Calculated properties

Hf4N (Pm-3m) by DFT (r2SCAN) → elongation of the crystal's equilibrium form 1, flatness of the Wulff construction 1, percentage of total facet area from the dominant form in the equilibrium morphology 54 %, Wulff-shape surface energy Σγ_hkl A_hkl/ΣA_hkl 1.933 J/m^2, formation energy at a particle size of 5 nm -0.481 eV/atom, particle sphericity from the Wulff construction 0.93
Ba4GaO (P2_1/m) by DFT (r2SCAN) → bulk modulus B 14 GPa
Gd4PdO7 (P-1) by DFT (r2SCAN) → average volume per atom 14 Å3/atom
ThPtAl4 (Cmcm) by DFT (r2SCAN) → crystal density 7.75 g/cm3, ΔE vs. competing phases 41 meV per atom, cohesive energy 5.08 eV/atom, density of states at the Fermi energy 0.24 per eV per atom
wolframite indium tantalate by DD-RSH-CAM with spin-orbit coupling → theoretical band gap 6.5 eV
Ta2Nb3 (Fmmm), carbon in an interstitial position by DFT (r2SCAN) → interstitial carbon binding energy 1.19 eV, excess volume of the cell with one added C atom over the pristine cell 8.9 Å³, total magnetic moment of the cell with one extra C atom relative to the pristine cell 0.00 μB
Cu16Zn7GeSi8S32 (Cm) by r2SCANh → theoretical fundamental gap including spin–orbit effects 2.48 eV, crystal density 4.00 g/cm3, ΔE vs. competing phases 18 meV per atom
CO2 (carbon dioxide) (R-3c), (21-31) surface plane by r2SCAN+rVV10 → surface energy per unit area 0.1 J/m^2
Mg2Ge3O8 (210) surface (P4_332) by DFT (r2SCAN) → surface energy per unit area 1.3 J/m^2
Te2SO7 (010) surface (Pmn2_1) by band alignment in G0W0 (on r2SCAN's bands) → E_vac − E_VBM at the G0W0 level 9.84 eV, G0W0 electron affinity 4.06 eV
MnFe2Ga3 (P4/mmm), (103) surface by DFT (r2SCAN) → workfunction 4.5 eV
AgZn2InTe4 (102) surface (I-42m) by DFT (r2SCAN) → surface energy per unit area 0.3 J/m^2
KLiTe (P4/nmm) by derived from HSE06, and from the study of doping limits (r2SCAN, against HSE06's band edges) → energy difference between the n-type and p-type doping limits 3.71 eV
YHf3N4 (P6_3/mmc), isolated Os solute atom by DFT (r2SCAN) → solution energy of Os 3.04 eV, E_sol(Os) at the solubility limit 3.04 eV, Os solute misfit volume ΔV -2.8 Å³
Zr3Nb2Ga3 (P6_3/mcm) by DFT (r2SCAN) → average volume per atom 19 Å3/atom
pyrochlore erbium titanate by DFT (r2SCAN) → electronic part of the relative permittivity at the r²SCAN level 5.39